Computed values

transition-state theory on optB88-vdW//r²SCAN+rVV10 (no better than guessing on published processes) predicts that the initial uptake of bis(ethylcyclopentadienyl)ruthenium after the inhibitor iodoethane (100 Pa; a full layer wherever it stays) on bare Ru(0001) versus methylated amorphous SiO2 (a model of SiOCH), with 2.8 Si-CH3 and 1.4 OH per nm² (partial pressure of the precursor: 10 Pa) (remark: r2SCAN+rVV10 missed its lab check on sticking probabilities; first steps on ideal surfaces, not a film's selectivity; one patch of a glass that a learned potential made; the limits are for a further step that takes 1 s or no time; the slab may have a lower form; this approach missed its lab check on selectivity; uptake on Ru(0001) is rough; uptake on SiOCH may be too high) has a lower limit of log10 of the uptake rate on Ru(0001) over that on SiOCH (150 °C) of 6.2 and a upper limit of log10 of the uptake rate on Ru(0001) over that on SiOCH (150 °C) of 9.9.